Calculated properties

Compound  Space group  Method  Mean atomic volume [Å^3/atom]
ordered Hf<sub>0.5</sub>Ti<sub>0.5</sub>Rh<sub>3</sub>  P4/mmm, #123  GGA-PBEsol  14